Simulation summary

Calculations on a Si atom (in C5H14OSbSiTe; bonded to 3 C and Te) of the adsorbed product of the step O-Sb(OEt)2* + Te(SiMe3)2 → O-Sb(OEt)(Te(SiMe3))* + SiMe3(OEt) (earlier: Sb(OEt)3 binds at O-H and loses OEt as EtOH) on α-cristobalite SiO2(101) slab with single (Q3) silanols at a coverage of 4.9 nm⁻² (θ = 0.61 nm⁻²) with r2SCAN+rVV10 (remark: the product may have lower forms) yield a shortest bond length Si-C of 1.86 Å, a longest bond length Si-C of 1.87 Å, a bond length Si-Te of 2.54 Å and a height above the adsorbate-free surface's top heavy atom of 2.8 Å.

With r2SCAN+rVV10, we obtain for a surface Si atom (bonded to 3 C, and to N of the adsorbate; level with the adsorbate-free surface's top heavy atom) beside intact adsorbed pyridine on bare 4H-SiC(11-20) (coverage 0.93 per nm²) a shortest bond length Si-C of 1.82 Å, a longest bond length Si-C of 1.93 Å and a bond length Si-N (to the adsorbate) of 1.76 Å.